| compound | symmetry | functional | remark | maximum zone-center phonon frequency (no LO-TO splitting) [cm^-1] |
|---|---|---|---|---|
| tetragonal O₆Pb₂RuSn | P4/mmm | SevenNet-l3i5 (machine-learned potential) | without LO-TO splitting | 711 |